{"formula": "RhIn4", "sg": "P4/mmm", "case": "(001) surface, 17.9 Å film", "xc": "DFT-PBEsol", "mean density of states in a window of roughly ±0.2 eV centred on E_F [states/eV per atom]": 0.499}
{"formula": "CuPd2Fe", "sg": "I4/mmm, tetragonal", "case": "(100)-oriented surface, 7.8 Å film", "xc": "DFT-HSE06", "remark": "doubtful: the cells may be in different spin or electronic states, so their differences needn't come from the stated change", "mean density of states in a window of roughly ±0.2 eV centred on E_F [states/eV per atom]": 0.233, "spin polarization near E_F [%]": -8.90, "maximum spin magnetic moment on a single atom [Bohr magnetons]": 3.656}
{"formula": "PtPd8Sn2", "case": "(001) film, about 12 Å thick (on the ordered crystal's own axes), with Cu for the outermost Pd", "xc": "DFT-r2SCAN", "remark": "doubtful", "mean density of states in a window of roughly ±0.2 eV centred on E_F [states/eV per atom]": 0.568}
{"formula": "Cu6Pd5Fe", "sg": "Immm, orthorhombic", "case": "(001)-oriented surface, 11.5 Å film", "xc": "GAM", "mean density of states in a window of roughly ±0.2 eV centred on E_F [states/eV per atom]": 0.596, "spin polarization near E_F [%]": -50.69, "maximum spin magnetic moment on a single atom [Bohr magnetons]": 3.286}
{"formula": "Zn5Pt6Mn", "sg": "Cmmm, orthorhombic", "case": "(010)-oriented surface, 6.0 Å film", "xc": "DFT-HSE06", "remark": "not the ground state; doubtful", "mean density of states in a window of roughly ±0.2 eV centred on E_F [states/eV per atom]": 0.184}
{"formula": "NbTi", "sg": "I4/mmm, tetragonal", "case": "(110)-oriented surface, 11.4 Å film", "xc": "r²SCAN+SOC", "mean density of states in a window of roughly ±0.2 eV centred on E_F [states/eV per atom]": 1.427}
{"formula": "Ta3Ge2", "sg": "P4/mbm, tetragonal", "case": "(100)-oriented surface, 10.2 Å film", "xc": "r²SCAN+SOC", "mean density of states in a window of roughly ±0.2 eV centred on E_F [states/eV per atom]": 0.467}
{"formula": "Cu2Ir3", "sg": "R-3m, rhombohedral", "case": "(10-11)-oriented surface, 4.6 Å film", "xc": "DFT-PBEsol", "remark": "doubtful: the cells may differ in a second way, such as a distortion that only some of them made, so their differences needn't come from the stated change", "mean density of states in a window of roughly ±0.2 eV centred on E_F [states/eV per atom]": 1.351}